Relaxed structures from a DFT study of an In vacancy near the interface of pseudomorphic In0.5Ga0.5As on InP(001)

They can include metastable forms and reference structures, such as a clean host or a free molecule. Learned potentials proposed many of the starting structures, and made any amorphous part.

A periodic cell (As56Ga24In71P40, charge -2, net moment 1 μB), relaxed in r2SCAN:
191
Lattice="11.8138 0 0 0 11.8138 0 0 0 35.5036" pbc="T T T"
As 4.375 1.569 0.743
As 10.275 1.566 0.736
As 1.534 4.336 0.74
As 7.438 4.333 0.741
As 4.372 7.474 0.739
As 10.282 7.475 0.743
As 1.531 10.239 0.742
As 7.442 10.244 0.74
Ga 8.857 2.95 2.216
Ga 2.95 2.953 2.217
In 5.902 5.903 2.179
In 11.812 5.903 2.182
Ga 2.95 8.857 2.217
Ga 8.858 8.859 2.217
In 5.905 11.811 2.181
In 11.806 11.809 2.177
As 1.592 1.459 3.671
As 7.502 1.46 3.676
As 4.298 4.449 3.675
As 10.204 4.448 3.674
As 1.595 7.367 3.676
As 7.501 7.367 3.672
As 4.298 10.355 3.674
As 10.204 10.355 3.676
In 5.897 2.954 5.133
In 11.804 2.952 5.132
In 5.898 8.86 5.132
In 11.804 8.86 5.133
Ga 2.942 0.002 5.157
Ga 8.85 0.001 5.16
Ga 2.944 5.908 5.159
Ga 8.85 5.909 5.158
As 4.303 1.482 6.618
As 10.211 1.481 6.62
As 1.574 4.433 6.618
As 7.48 4.435 6.618
As 4.305 7.388 6.619
As 10.21 7.389 6.62
As 1.573 10.342 6.619
As 7.481 10.341 6.619
In 5.889 0.004 8.103
In 11.796 0.003 8.108
Ga 2.936 2.958 8.087
Ga 8.843 2.959 8.085
In 5.89 5.91 8.107
In 11.797 5.909 8.104
Ga 2.937 8.865 8.085
Ga 8.843 8.866 8.088
As 1.575 1.494 9.565
As 7.479 1.496 9.561
As 4.29 4.428 9.566
As 10.197 4.428 9.563
As 1.576 7.4 9.56
As 7.482 7.401 9.565
As 4.291 10.335 9.562
As 10.194 10.338 9.569
Ga 2.931 0.006 11.032
Ga 8.83 0.014 11.036
Ga 2.929 5.916 11.034
Ga 8.838 5.914 11.033
In 5.883 2.96 11.059
In 11.788 2.959 11.058
In 5.884 8.869 11.057
In 11.792 8.865 11.054
As 4.291 1.466 12.51
As 10.19 1.475 12.512
As 1.558 4.462 12.509
As 7.47 4.46 12.509
As 4.29 7.378 12.51
As 10.201 7.373 12.507
As 1.563 10.364 12.505
As 7.462 10.372 12.512
In 5.871 0.012 14.043
In 11.776 0.004 14.017
Ga 2.919 2.961 13.957
Ga 8.828 2.973 13.975
In 5.88 5.92 14.026
In 11.782 5.915 14.035
Ga 2.924 8.873 13.965
Ga 8.835 8.875 13.953
As 1.546 1.526 15.438
As 4.274 4.405 15.44
As 7.481 7.442 15.443
As 7.484 1.519 15.462
As 10.176 4.421 15.474
As 1.565 7.437 15.458
As 4.254 10.319 15.47
As 10.191 10.3 15.452
Ga 2.871 0.017 16.906
Ga 8.849 0.002 16.903
Ga 2.917 5.912 16.886
Ga 8.828 5.957 16.923
In 11.765 2.949 16.99
In 5.87 2.968 16.977
In 5.889 8.885 16.974
In 11.78 8.864 17.006
As 4.281 1.403 18.35
As 10.223 1.382 18.409
As 1.498 4.545 18.37
As 7.435 4.541 18.366
As 4.334 7.297 18.355
As 1.455 10.474 18.439
As 7.411 10.478 18.385
As 10.227 7.332 18.455
In 2.936 8.878 19.934
In 5.886 0.127 19.98
In 8.748 2.917 20.009
In 2.883 2.962 19.972
In 5.88 5.911 19.968
In 11.754 5.855 20.036
In 8.815 8.966 20.037
In 11.727 0.049 20.121
P 4.419 4.416 21.413
P 1.461 7.39 21.399
P 7.385 7.379 21.421
P 4.464 10.328 21.381
P 7.428 1.376 21.48
P 1.416 1.536 21.518
P 10.345 4.299 21.476
P 10.254 10.405 21.708
In 5.963 2.91 22.815
In 2.964 5.917 22.883
In 8.876 5.853 22.874
In 0.042 8.828 22.943
In 6.013 8.945 22.884
In 2.965 11.799 22.855
In 11.566 2.709 23.221
P 9.442 11.705 23.425
P 7.7 10.433 24.244
P 4.464 1.462 24.32
P 7.46 4.331 24.346
P 1.476 4.4 24.309
P 4.515 7.411 24.325
P 10.362 7.327 24.365
P 1.499 10.35 24.359
In 11.432 0.027 25.402
In 9.183 2.715 25.55
In 6.072 0.048 25.719
In 2.923 2.905 25.785
In 5.958 5.835 25.769
In 0.057 5.865 25.825
In 8.907 8.823 25.84
In 3.007 8.873 25.8
P 1.336 1.375 27.101
P 7.504 1.521 27.222
P 10.344 4.388 27.235
P 4.531 10.376 27.203
P 4.436 4.394 27.251
P 7.382 7.35 27.272
P 1.524 7.389 27.276
P 10.372 10.342 27.27
In 2.923 0.016 28.599
In 0.026 2.91 28.664
In 5.952 2.927 28.688
In 2.98 5.883 28.73
In 8.891 5.869 28.709
In 0.032 8.869 28.724
In 5.919 8.861 28.721
In 8.871 11.797 28.718
P 4.413 1.467 30.155
P 10.352 1.474 30.208
P 1.488 4.39 30.194
P 7.404 4.406 30.212
P 4.442 7.385 30.216
P 10.35 7.382 30.203
P 1.527 10.341 30.191
P 7.399 10.32 30.221
In 0.011 5.885 31.644
In 0.024 11.808 31.646
In 5.888 11.809 31.633
In 2.971 2.936 31.678
In 8.878 2.936 31.694
In 5.927 5.896 31.659
In 8.878 8.848 31.696
In 2.966 8.858 31.695
P 1.485 1.449 33.173
P 7.37 1.442 33.159
P 4.443 4.443 33.166
P 10.351 4.444 33.175
P 1.475 7.351 33.163
P 7.389 7.355 33.178
P 4.442 10.357 33.178
P 10.36 10.356 33.167
In 0.007 2.944 34.621
In 5.911 2.945 34.618
In 0.006 8.85 34.618
In 5.913 8.855 34.623
In 2.958 5.899 34.666
In 8.868 5.898 34.676
In 2.956 11.808 34.678
In 8.861 11.807 34.66

A periodic cell (As56Ga24In71P40, charge -2, net moment 1 μB), relaxed in r2SCAN:
191
Lattice="11.8138 0 0 0 11.8138 0 0 0 35.5036" pbc="T T T"
As 10.284 1.541 0.741
As 1.54 4.312 0.748
As 7.443 4.313 0.745
As 4.38 7.45 0.742
As 10.285 7.456 0.749
As 1.537 10.22 0.745
As 7.452 10.217 0.745
As 4.379 1.544 0.752
Ga 2.961 2.936 2.224
Ga 8.868 2.934 2.215
In 0.008 5.888 2.185
In 5.913 5.888 2.185
Ga 2.961 8.841 2.216
Ga 8.869 8.844 2.225
In 0.007 11.795 2.184
In 5.918 11.79 2.184
As 1.602 1.447 3.678
As 7.512 1.447 3.676
As 4.307 4.437 3.68
As 10.213 4.434 3.674
As 1.604 7.355 3.677
As 7.509 7.354 3.678
As 4.307 10.34 3.675
As 10.215 10.344 3.68
In 0.004 2.949 5.133
In 5.913 2.947 5.133
In 0.005 8.854 5.134
In 5.911 8.855 5.133
Ga 2.957 5.903 5.16
Ga 8.865 5.901 5.156
Ga 2.959 11.808 5.155
Ga 8.865 11.811 5.16
As 4.317 1.477 6.617
As 10.225 1.481 6.62
As 1.586 4.433 6.619
As 7.493 4.434 6.618
As 4.317 7.387 6.621
As 10.223 7.384 6.617
As 1.586 10.341 6.618
As 7.493 10.34 6.618
In 0.003 0.01 8.104
In 5.91 0.011 8.101
Ga 2.957 2.963 8.081
Ga 8.862 2.966 8.083
In 0.003 5.918 8.101
In 5.91 5.917 8.104
Ga 2.953 8.872 8.083
Ga 8.863 8.871 8.082
As 1.593 1.505 9.562
As 7.5 1.505 9.561
As 4.306 4.438 9.562
As 10.214 4.441 9.563
As 1.591 7.412 9.561
As 7.498 7.413 9.563
As 4.306 10.348 9.56
As 10.212 10.346 9.562
Ga 2.953 0.026 11.027
Ga 8.862 0.029 11.027
In 0 2.979 11.05
In 5.909 2.979 11.048
Ga 2.954 5.934 11.025
Ga 8.859 5.934 11.027
In -0.001 8.887 11.049
In 5.901 8.886 11.051
As 4.315 1.491 12.504
As 10.22 1.494 12.508
As 1.581 4.484 12.504
As 7.489 4.483 12.504
As 4.309 7.397 12.508
As 10.217 7.401 12.505
As 1.584 10.387 12.505
As 7.48 10.395 12.502
Ga 2.954 2.995 13.945
Ga 8.844 8.902 13.944
In 0.006 0.046 14.016
In 5.902 0.044 14.029
Ga 8.864 3.004 13.954
In 11.809 5.949 14.02
In 5.909 5.951 14.018
Ga 2.95 8.901 13.956
As 1.61 1.56 15.445
As 4.301 4.441 15.443
As 10.192 10.356 15.426
As 7.5 1.575 15.451
As 10.197 4.46 15.46
As 1.587 7.469 15.454
As 7.499 7.467 15.454
As 4.297 10.344 15.456
Ga 2.963 0.057 16.904
Ga 8.852 0.056 16.878
In 0.006 3.015 16.942
Ga 2.953 5.956 16.883
Ga 8.854 5.98 16.924
In 5.912 3.031 16.981
In 5.897 8.905 16.978
In 11.775 8.915 16.954
As 10.264 1.449 18.35
As 4.408 1.421 18.392
As 1.535 4.59 18.371
As 7.427 4.622 18.423
As 4.354 7.32 18.387
As 10.232 7.392 18.429
As 1.49 10.502 18.354
As 7.454 10.493 18.371
In 2.983 3.018 19.917
In 8.873 3.021 19.945
In 2.897 8.909 19.903
In 5.95 0.036 20.042
In 11.798 0.094 19.989
In 11.801 5.981 19.981
In 8.813 8.969 20.047
In 5.919 6.037 20.084
P 4.379 10.354 21.349
P 1.485 1.574 21.405
P 4.478 4.414 21.439
P 10.312 4.515 21.437
P 1.424 7.476 21.441
P 7.577 1.443 21.521
P 10.248 10.562 21.549
P 7.292 7.609 21.579
In 2.992 0.063 22.858
P 8.887 0.064 22.855
In 5.924 2.885 22.948
In 11.777 2.99 22.874
In 2.934 5.914 22.872
In 8.819 6.03 22.917
In 11.733 8.926 22.961
In 5.87 9.244 23.154
P 10.234 1.355 24.149
P 7.395 4.439 24.342
P 4.426 7.372 24.315
P 1.522 10.348 24.332
P 4.597 1.29 24.411
P 1.457 4.417 24.361
P 10.195 7.542 24.455
In 6.342 11.069 25.442
In 3.038 2.867 25.744
In 8.786 2.831 25.773
In 5.897 5.915 25.81
In 11.738 5.934 25.792
In 2.961 8.801 25.825
In 11.78 11.759 25.764
In 8.622 9.202 25.889
P 7.314 1.249 27.117
P 1.481 1.441 27.213
P 10.321 4.335 27.216
P 4.516 10.273 27.206
P 4.453 4.374 27.261
P 1.467 7.322 27.288
P 7.409 7.344 27.291
P 10.419 10.32 27.356
In 5.959 2.826 28.637
In 3.013 11.759 28.646
In 8.872 0.004 28.712
In 0.018 2.909 28.708
In 2.968 5.838 28.733
In 8.861 5.828 28.714
In 5.895 8.784 28.742
In 0.054 8.818 28.785
P 4.442 1.435 30.183
P 10.351 1.459 30.224
P 7.392 4.326 30.192
P 1.485 4.371 30.221
P 4.423 7.323 30.243
P 10.337 7.329 30.212
P 1.556 10.306 30.222
P 7.404 10.289 30.199
In 0.029 11.773 31.65
In 5.922 11.767 31.646
In 2.976 2.898 31.688
In 8.875 2.914 31.715
In 5.927 5.829 31.652
In 0.008 5.866 31.673
In 2.982 8.82 31.729
In 8.865 8.818 31.688
P 1.485 1.416 33.178
P 7.383 1.41 33.177
P 4.443 4.401 33.178
P 10.352 4.419 33.19
P 1.477 7.324 33.185
P 7.385 7.312 33.166
P 4.463 10.328 33.19
P 10.358 10.319 33.162
In 0.016 2.919 34.63
In 5.919 2.913 34.631
In 0.007 8.831 34.628
In 5.929 8.82 34.628
In 2.968 5.87 34.676
In 8.87 5.88 34.683
In 2.969 11.782 34.682
In 8.876 11.775 34.668

A periodic cell (As56Ga24In71P40, charge -1), relaxed in r2SCAN:
191
Lattice="11.8138 0 0 0 11.8138 0 0 0 35.5036" pbc="T T T"
As 4.362 1.586 0.745
As 10.262 1.581 0.741
As 1.52 4.355 0.743
As 7.423 4.351 0.745
As 4.358 7.489 0.742
As 10.27 7.493 0.744
As 1.516 10.257 0.744
As 7.428 10.264 0.742
In 5.897 0.014 2.193
In 11.8 0.012 2.191
Ga 2.943 2.965 2.225
Ga 8.848 2.961 2.226
In 5.894 5.92 2.192
In 11.803 5.92 2.193
Ga 2.942 8.869 2.225
Ga 8.851 8.873 2.224
As 1.601 1.46 3.678
As 7.509 1.46 3.683
As 4.305 4.447 3.68
As 10.212 4.444 3.677
As 1.602 7.367 3.681
As 7.509 7.368 3.677
As 4.306 10.352 3.677
As 10.212 10.354 3.68
In 0.003 2.95 5.144
In 5.909 2.952 5.144
In 0.003 8.858 5.143
In 5.911 8.858 5.144
Ga 2.957 5.902 5.169
Ga 8.864 5.901 5.164
Ga 2.957 11.809 5.165
Ga 8.864 11.808 5.17
As 4.333 1.46 6.623
As 10.242 1.459 6.628
As 1.603 4.415 6.627
As 7.51 4.415 6.626
As 4.335 7.367 6.625
As 10.241 7.364 6.621
As 1.605 10.322 6.624
As 7.511 10.32 6.629
Ga 2.973 2.932 8.095
Ga 8.878 2.932 8.096
In 0.017 5.889 8.115
In 5.925 5.888 8.116
Ga 2.972 8.841 8.094
Ga 8.883 8.835 8.096
In 0.019 11.792 8.117
In 5.925 11.798 8.115
As 1.627 1.455 9.573
As 7.534 1.454 9.576
As 4.341 4.388 9.573
As 10.246 4.39 9.571
As 1.625 7.363 9.571
As 7.534 7.359 9.574
As 4.34 10.298 9.57
As 10.256 10.285 9.574
Ga 2.984 5.872 11.039
Ga 8.893 5.868 11.047
Ga 2.988 11.779 11.044
Ga 8.9 11.769 11.037
In 0.029 2.917 11.062
In 5.94 2.921 11.069
In 0.039 8.819 11.079
In 5.942 8.831 11.061
As 4.365 1.41 12.523
As 10.273 1.401 12.514
As 1.626 4.404 12.515
As 7.543 4.396 12.528
As 4.362 7.324 12.51
As 10.268 7.31 12.529
As 1.64 10.313 12.526
As 7.545 10.306 12.517
Ga 2.989 2.903 13.96
Ga 8.912 2.883 13.972
In 5.955 5.872 14.025
Ga 3.021 8.82 13.974
Ga 8.912 8.812 13.977
In 0.046 11.76 14.045
In 5.968 11.766 14.038
In 0.033 5.834 14.052
As 4.358 4.341 15.438
As 1.638 7.381 15.436
As 1.668 1.447 15.47
As 7.576 1.441 15.49
As 10.273 4.279 15.485
As 7.572 7.349 15.469
As 4.41 10.235 15.481
As 10.251 10.26 15.475
Ga 2.995 5.863 16.844
Ga 8.93 5.817 16.898
Ga 3.037 11.742 16.897
In 0.029 2.799 17.037
In 5.959 2.903 16.964
In 0.048 8.81 16.985
In 6.052 8.83 17.033
Ga 8.917 11.749 16.978
As 1.596 4.465 18.321
As 4.426 7.227 18.321
As 4.464 1.317 18.412
As 7.507 4.432 18.418
As 10.265 7.25 18.358
As 1.563 10.449 18.363
As 10.387 1.171 18.542
As 7.649 10.31 18.539
In 2.982 8.817 19.835
In 3.004 2.932 19.907
In 0.045 5.873 19.888
In 8.95 2.838 19.976
In 5.924 5.86 19.961
In 6.02 11.722 20.021
In 9.172 8.813 20.274
In 0.05 11.515 20.32
P 1.425 7.452 21.324
P 1.483 1.555 21.39
P 4.426 4.415 21.415
P 10.317 4.46 21.396
P 7.321 7.396 21.392
P 4.383 10.34 21.393
P 7.463 1.408 21.649
In 11.467 9.22 22.134
In 11.743 2.946 22.832
In 2.891 5.972 22.81
In 5.913 8.933 22.832
In 2.878 0.026 22.869
P 8.803 0.063 22.886
In 8.833 5.984 22.869
In 5.869 2.991 22.954
P 10.371 7.604 24.113
P 1.266 10.304 24.123
P 10.052 1.419 24.224
P 7.44 10.628 24.221
P 1.382 4.487 24.308
P 4.378 7.478 24.31
P 4.34 1.524 24.356
P 7.336 4.522 24.355
In 11.721 6.071 25.679
In 2.798 8.956 25.687
In 8.886 8.961 25.663
In 11.719 11.788 25.666
In 5.854 0.107 25.807
In 2.86 3.031 25.791
In 8.756 3.01 25.807
In 5.833 6.001 25.792
P 1.347 1.508 27.186
P 10.296 4.519 27.192
P 1.415 7.446 27.236
P 7.355 7.515 27.185
P 4.351 10.383 27.197
P 7.325 1.537 27.318
P 4.371 4.493 27.262
P 10.282 10.396 27.259
In 2.873 0.057 28.672
In 11.746 3.022 28.689
In 2.888 5.973 28.72
In 8.806 5.99 28.671
In 5.844 8.929 28.691
In 11.764 8.912 28.721
In 8.818 0.045 28.753
In 5.837 3.025 28.758
P 4.349 1.521 30.194
P 10.294 1.546 30.208
P 1.429 4.464 30.195
P 7.355 4.5 30.193
P 4.385 7.446 30.194
P 10.281 7.434 30.199
P 1.441 10.382 30.198
P 7.331 10.369 30.21
In 5.849 0.046 31.659
In 11.777 0.051 31.663
In 2.899 2.996 31.703
In 8.816 3.013 31.698
In 11.765 5.947 31.659
In 5.865 5.962 31.663
In 2.915 8.91 31.698
In 8.812 8.897 31.704
P 1.438 1.487 33.181
P 7.339 1.494 33.158
P 4.404 4.486 33.162
P 10.311 4.488 33.177
P 1.439 7.394 33.161
P 7.345 7.394 33.181
P 4.403 10.394 33.177
P 10.312 10.393 33.163
In 5.875 2.987 34.628
In 11.782 2.985 34.637
In 5.878 8.894 34.637
In 11.785 8.891 34.625
In 2.924 0.029 34.689
In 8.827 0.033 34.67
In 2.923 5.937 34.676
In 8.831 5.936 34.69

A periodic cell (As56Ga24In71P40, charge -1), relaxed in r2SCAN:
191
Lattice="11.8138 0 0 0 11.8138 0 0 0 35.5036" pbc="T T T"
As 4.373 1.571 0.772
As 10.281 1.571 0.767
As 1.532 4.336 0.768
As 7.44 4.337 0.772
As 4.374 7.479 0.768
As 10.278 7.477 0.773
As 1.533 10.245 0.773
As 7.44 10.242 0.767
In -0.001 0.002 2.205
In 5.908 -0.001 2.203
Ga 2.952 2.955 2.241
Ga 8.861 2.953 2.24
In 0 5.906 2.204
In 5.905 5.908 2.204
Ga 2.954 8.861 2.241
Ga 8.858 8.861 2.241
As 1.6 1.462 3.688
As 7.509 1.459 3.688
As 10.211 4.447 3.688
As 4.303 4.45 3.688
As 1.602 7.366 3.688
As 7.506 7.367 3.688
As 4.306 10.356 3.688
As 10.21 10.357 3.688
In 5.906 2.954 5.135
In 11.812 2.954 5.14
In -0.001 8.861 5.135
In 5.906 8.862 5.14
Ga 2.954 0.002 5.162
Ga 8.86 0 5.167
Ga 2.952 5.908 5.167
Ga 8.858 5.907 5.162
As 4.317 1.479 6.614
As 10.225 1.478 6.62
As 1.586 4.432 6.62
As 7.494 4.431 6.614
As 4.316 7.387 6.619
As 10.223 7.384 6.611
As 1.588 10.34 6.611
As 7.495 10.336 6.62
In 0.004 0 8.093
In 5.904 0.003 8.092
Ga 2.953 2.954 8.075
Ga 8.857 2.956 8.074
In 5.907 5.908 8.092
In 11.807 5.909 8.093
Ga 2.95 8.867 8.073
Ga 8.862 8.856 8.074
As 1.598 1.486 9.549
As 7.5 1.488 9.544
As 4.309 4.424 9.543
As 10.212 4.424 9.547
As 1.585 7.403 9.54
As 7.504 7.39 9.549
As 4.307 10.335 9.547
As 10.225 10.321 9.542
Ga 2.956 0.006 11.014
In 5.904 2.956 11.028
In 11.81 2.954 11.023
Ga 2.944 5.917 10.986
Ga 8.856 5.903 11.014
In -0.001 8.862 11.043
In 5.906 8.864 11.02
Ga 8.866 11.809 10.986
As 10.223 1.448 12.462
As 4.319 1.468 12.488
As 7.491 4.442 12.489
As 1.583 4.463 12.459
As 4.307 7.37 12.457
As 10.219 7.362 12.49
As 1.592 10.361 12.49
As 7.503 10.358 12.458
Ga 8.857 2.922 13.91
Ga 2.944 2.985 13.904
Ga 2.968 8.864 13.917
Ga 8.846 8.864 13.916
In -0.001 0.012 13.99
In 5.938 0.011 13.97
In 5.878 5.91 13.967
In 11.809 5.895 13.991
As 7.514 1.507 15.438
As 1.589 1.563 15.393
As 10.211 4.349 15.393
As 4.299 4.401 15.419
As 1.61 7.415 15.398
As 7.46 7.43 15.388
As 4.351 10.306 15.388
As 10.203 10.308 15.401
Ga 3.015 0.068 16.747
Ga 8.79 5.849 16.747
In 5.898 2.96 16.942
Ga 2.948 5.915 16.852
In 0.001 8.861 16.893
Ga 8.872 11.799 16.875
In 11.792 2.942 16.981
In 5.917 8.882 16.973
As 10.215 7.21 18.161
As 1.595 10.516 18.162
As 4.377 1.364 18.341
As 7.45 4.529 18.338
As 10.245 1.358 18.404
As 1.536 4.559 18.369
As 4.331 7.301 18.368
As 7.473 10.452 18.404
In 8.901 8.745 19.826
In 2.928 8.997 19.822
In 2.926 2.926 19.903
In 11.694 5.928 19.883
In 0.101 11.781 19.887
In 5.969 0.095 20.044
In 8.755 2.903 19.994
In 5.927 5.943 19.952
P 11.037 9.623 21.026
P 0.859 8.021 21.052
P 1.451 1.489 21.419
P 4.455 4.391 21.373
P 10.344 4.393 21.393
P 7.392 7.427 21.415
P 4.452 10.315 21.39
P 7.532 1.352 21.55
In 2.978 0 22.849
In 5.999 2.865 22.848
In 8.86 5.885 22.849
In 11.689 2.841 22.963
In 6.018 8.983 22.959
In 3.186 5.667 23.128
In 11.755 8.92 23.349
P 10.154 1.266 24.187
P 7.592 10.519 24.185
P 4.444 1.467 24.351
P 1.417 4.394 24.362
P 7.392 4.42 24.352
P 4.464 7.439 24.356
P 10.233 7.32 24.49
P 1.539 10.445 24.49
In 8.93 2.854 25.729
In 6.008 11.744 25.728
In 11.713 0.143 25.817
In 2.96 2.917 25.841
In 5.94 5.902 25.839
In 8.718 8.961 25.816
In 11.801 5.88 25.9
In 2.981 8.874 25.898
P 1.47 1.485 27.337
P 7.385 1.473 27.272
P 4.43 4.432 27.297
P 10.31 4.38 27.311
P 1.478 7.381 27.328
P 7.372 7.388 27.335
P 10.331 10.344 27.29
P 4.483 10.366 27.309
In 5.923 2.937 28.748
In 8.854 0.006 28.755
In 11.811 2.959 28.8
In 2.962 5.899 28.79
In 8.861 5.892 28.773
In 5.901 8.864 28.799
In 11.793 8.881 28.768
In 2.968 11.811 28.773
P 4.433 1.491 30.255
P 10.325 1.477 30.265
P 1.484 4.428 30.275
P 7.383 4.414 30.256
P 4.42 7.39 30.274
P 10.331 7.389 30.253
P 1.485 10.329 30.253
P 7.396 10.336 30.264
In 5.909 0.003 31.708
In 8.857 2.951 31.749
In 5.91 5.901 31.71
In 11.811 5.915 31.714
In 8.862 8.86 31.746
In 0.001 11.812 31.706
In 2.96 2.95 31.751
In 2.945 8.862 31.755
P 1.472 1.452 33.212
P 7.377 1.453 33.218
P 4.438 4.453 33.218
P 10.341 4.455 33.212
P 1.467 7.363 33.222
P 7.379 7.359 33.212
P 4.436 10.363 33.212
P 10.346 10.358 33.213
In 2.953 0 34.715
In 0 2.954 34.657
In 5.907 2.953 34.665
In 2.953 5.907 34.715
In 8.86 5.907 34.715
In 5.907 8.861 34.657
In 11.811 8.863 34.668
In 8.862 11.812 34.712

A periodic cell (As56Ga24In71P40, charge -1), relaxed in r2SCAN:
191
Lattice="11.8138 0 0 0 11.8138 0 0 0 35.5036" pbc="T T T"
As 4.369 1.592 0.745
As 10.268 1.595 0.746
As 1.526 4.361 0.742
As 7.435 4.355 0.75
As 4.366 7.499 0.749
As 10.277 7.499 0.746
As 7.436 10.27 0.74
As 1.526 10.267 0.752
In 5.898 0.015 2.184
In 11.801 0.02 2.184
Ga 2.945 2.97 2.219
Ga 8.85 2.967 2.226
In 5.897 5.922 2.185
In 11.805 5.923 2.185
Ga 2.943 8.876 2.224
Ga 8.851 8.877 2.218
As 1.597 1.469 3.677
As 7.502 1.466 3.68
As 4.3 4.456 3.678
As 10.208 4.457 3.679
As 1.596 7.374 3.68
As 7.504 7.375 3.676
As 4.301 10.364 3.679
As 10.206 10.364 3.677
In 5.898 2.956 5.133
In 11.806 2.956 5.133
In 5.899 8.862 5.132
In 11.804 8.863 5.132
Ga 2.946 0.003 5.159
Ga 8.852 0.001 5.16
Ga 2.946 5.909 5.16
Ga 8.853 5.909 5.16
As 4.317 1.472 6.621
As 10.222 1.472 6.62
As 1.586 4.425 6.621
As 7.493 4.423 6.621
As 4.316 7.379 6.62
As 10.223 7.38 6.621
As 1.584 10.331 6.62
As 7.492 10.33 6.62
Ga 2.95 2.942 8.083
Ga 8.856 2.94 8.085
In 5.9 5.894 8.1
In 11.808 5.896 8.102
Ga 2.947 8.848 8.084
Ga 8.854 8.848 8.083
In 5.901 11.801 8.101
In 11.806 11.802 8.102
As 1.597 1.466 9.559
As 7.504 1.462 9.566
As 4.31 4.403 9.565
As 10.22 4.401 9.564
As 1.595 7.372 9.566
As 7.501 7.372 9.562
As 4.31 10.309 9.562
As 10.213 10.31 9.565
In 0.002 2.927 11.046
In 5.904 2.926 11.047
Ga 2.951 5.881 11.031
Ga 8.857 5.88 11.023
In 5.902 8.833 11.045
In 11.806 8.836 11.047
Ga 2.949 11.789 11.024
Ga 8.856 11.785 11.037
As 4.317 1.427 12.504
As 10.237 1.425 12.508
As 1.592 4.413 12.512
As 7.5 4.413 12.503
As 4.321 7.334 12.509
As 10.224 7.331 12.504
As 1.586 10.325 12.502
As 7.49 10.313 12.515
Ga 8.872 2.919 13.944
Ga 2.944 8.825 13.945
Ga 2.958 2.913 13.956
In 5.907 5.863 14.014
In 11.808 5.868 14.015
Ga 8.854 8.808 13.956
In 0.003 11.773 14.025
In 5.892 11.77 14.017
As 7.523 1.46 15.421
As 1.601 7.376 15.443
As 10.217 10.242 15.445
As 1.608 1.471 15.459
As 4.315 4.349 15.454
As 10.216 4.357 15.458
As 7.517 7.347 15.464
As 4.281 10.261 15.453
In 5.941 2.899 16.945
Ga 8.868 5.841 16.934
Ga 2.949 5.861 16.879
In 5.888 8.796 16.935
Ga 2.938 11.767 16.919
Ga 8.862 11.76 16.863
In 0.015 2.922 16.972
In 11.802 8.787 16.973
As 10.265 1.327 18.349
As 7.447 10.366 18.331
As 4.417 1.321 18.362
As 7.481 4.418 18.43
As 1.552 4.503 18.392
As 4.362 7.223 18.372
As 10.29 7.207 18.433
As 1.482 10.393 18.4
In 3.005 2.911 19.909
In 2.915 8.795 19.917
In 8.815 8.798 19.937
In 11.764 -0.001 20.033
In 8.932 2.849 20.031
In 5.911 5.832 19.978
In 5.915 11.701 19.977
In 11.798 5.784 20.086
P 1.522 1.471 21.357
P 4.49 4.331 21.449
P 7.402 7.296 21.433
P 1.413 7.415 21.448
P 4.414 10.239 21.402
P 7.49 1.229 21.535
P 10.107 10.4 21.519
P 10.43 4.208 21.576
In 8.899 5.783 22.908
In 2.976 5.909 22.884
In 5.942 8.826 22.861
In 2.91 11.754 22.851
P 8.87 11.791 22.851
In 5.994 2.88 22.986
In 11.783 8.941 22.979
In 0.02 2.565 23.166
P 7.508 10.475 24.105
P 4.38 1.462 24.33
P 1.481 4.441 24.307
P 10.32 7.368 24.34
P 4.457 7.407 24.359
P 1.309 10.538 24.416
P 7.536 4.272 24.455
In 11.386 0.738 25.482
In 2.873 8.953 25.748
In 5.953 0.067 25.754
In 2.95 3.022 25.825
In 0.02 5.901 25.81
In 5.987 5.881 25.792
In 8.944 8.988 25.766
In 9.109 2.618 25.899
P 10.406 10.56 27.124
P 1.404 1.548 27.211
P 7.404 7.487 27.203
P 4.443 10.377 27.198
P 4.445 4.495 27.286
P 10.322 4.473 27.289
P 1.46 7.443 27.259
P 7.31 1.495 27.353
In 2.911 0.057 28.648
In 11.768 8.985 28.643
In 2.943 5.976 28.736
In 8.865 5.993 28.711
In 5.893 8.906 28.709
In 8.85 11.809 28.72
In 0.018 3.032 28.751
In 5.859 2.998 28.785
P 4.359 1.511 30.22
P 10.32 1.525 30.198
P 1.489 4.493 30.244
P 7.39 4.489 30.203
P 4.426 7.444 30.217
P 10.333 7.488 30.191
P 1.474 10.381 30.177
P 7.371 10.353 30.225
In 11.804 0.046 31.646
In 5.88 0.039 31.654
In 2.927 2.992 31.731
In 8.857 2.997 31.689
In 5.903 5.947 31.672
In 11.795 5.983 31.656
In 2.934 8.916 31.691
In 8.847 8.897 31.718
P 1.446 1.484 33.189
P 7.364 1.493 33.16
P 4.432 4.489 33.182
P 10.337 4.501 33.166
P 1.465 7.411 33.176
P 7.37 7.393 33.19
P 4.422 10.396 33.178
P 10.34 10.402 33.173
In 5.9 2.981 34.629
In 11.791 2.991 34.629
In 5.891 8.892 34.631
In 11.802 8.899 34.631
In 2.938 0.03 34.684
In 8.846 0.037 34.669
In 2.94 5.942 34.678
In 8.851 5.931 34.685
